Co₃Ni₂ (R3̄m); SevenNet-0 (machine-learned potential); enthalpy of formation 0.03 eV per atom
Sr₂ScZrO₆ (P2₁/c); r2SCAN; enthalpy of formation -3.31 eV per atom